{"compound": "triclinic Zn₇Al₂₂O₄₀", "space_group": "P1, No. 1", "method": "r2SCAN", "volume [Å³ per atom]": 9.4}
{"compound": "BaGeAs2O6", "space_group": "Pa-3", "method": "r2SCAN", "volume [Å³ per atom]": 14.2}